Calculated properties

We ran r²SCAN+rVV10 on monoclinic CH4LiO3P (P21/c, no. 14) and found that its out-of-plane distance between a layer's outermost nuclei is 8.13 Å, its bulk interlayer spacing is 9.12 Å and its distance of closest approach between atoms of different layers is 2.49 Å. We ran r²SCAN+rVV10 on monoclinic Nd2BC (C2/m, no. 12) and found that its out-of-plane distance between a layer's outermost nuclei is 3.32 Å, its bulk interlayer spacing is 6.60 Å and its distance of closest approach between atoms of different layers is 4.25 Å.